DFT results

compound	symmetry	system	method	remark	result
S₃SnSr₂	C2/c	-	B3LYP	-	calculated band gap 3.0 eV
Pt4NiAl2Co3	Amm2	-	PBEsol	-	energy of formation -0.4 eV/atom
OSeSn	P3₁	-0.5% (0001) biaxial strain	LDA	-	mean electron mass 0.26 m_e
Br₆HfTi	Fm3̄m	-	PBEsol+SOC	not the ground state	net moment 0.2 μB/atom